Calculated properties

When the ordered In0.5Ga0.5S (100) surface (space group #15) (11.7-Å-thick slab) is calculated with r2SCAN+SOC, the conduction band minimum below the vacuum level is 5.06 eV.
We ran HSEsol+SOC on the (010) surface of In3Al2As4Sb (space group Imm2) (6.4 Å film) and found that its conduction band minimum below the vacuum level is 4.66 eV.